Simulation summary

At the HSE06 level, Al substituting for Ga, with H added, near the a-SiO₂/a-InGaZnO₄ interface (6.4 Å into the amorphous InGaZnO4 from interface 1) (remark: one site in one model; not checked against measurements) shows a binding energy of H relative to interstitial H at 6.0 Å into the amorphous InGaZnO₄, positive for bound, EF at the a-InGaZnO₄ VBM of 0.02 eV, an energy to release H to an interstitial site 6.0 Å into amorphous InGaZnO₄, Fermi level at mid-gap of amorphous InGaZnO₄ of 0.02 eV and a binding energy (positive if bound) relative to interstitial H 6.0 Å into the amorphous InGaZnO₄, Fermi level at the CBM of amorphous InGaZnO₄ of 0.02 eV.